First-principles data

O interstitial near the amorphous Al2O3/amorphous In3GaZn2O8 interface, d = 6.2 Å from interface 2 (a-In3GaZn2O8 side), In_1O_2 neighbour shell at q = +2, In_2Zn_1 at q = -2 / HISS (remark: one site in one model; a metastable level in HSE06; the same calculation in HSE06 missed its lab check) / +1/0 trap level above the valence band edge of amorphous In3GaZn2O8: 1.54 eV
m-HfO2, complex of substitutional S on the O site and the H interstitial, most stable geometry for each charge state / r2SCAN meta-GGA (remark: not checked against measurements) / transition level (3+/+) above Ev: 1.03 eV / dε(+3/+1)/dP, referenced to the VBM: -15 meV/GPa / rate of change with pressure of EC − ET for the (+3/+1) level: 21 meV/GPa
WC (space group P-6m2), Be diffusion by exchange with a vacancy, replacing carbon, with a carbon-site vacancy as its partner / RPBE on r2SCAN geometries (remark: not checked against measurements; activation energies built on it missed their lab check) / migration barrier within the (001) plane: 2.92 eV / upper bound on the 3D migration barrier: 4.65 eV / highest saddle-point energy for solute jumps, relative to the most stable solute–vacancy pair: 0.79 eV
non-crystalline In-Ga oxide of metal composition In:Ga = 2:1, In atom (bonded to 6 O; 2.77 Å from the defect) at an O vacancy (charge +2; the missing O was bonded to 2 In and 1 Ga; nearest metals Ga at 2.6 Å, In at 2.6 Å, In at 2.8 Å, In at 3.2 Å and In at 3.4 Å) / r2SCAN meta-GGA (remark: such values missed their lab check, which had only other elements; a learned potential made the glass; includes a lasting rearrangement of the glass) / C_Q (e²qQ/h) of ¹¹⁵In: 302 MHz / EFG tensor asymmetry: 0.89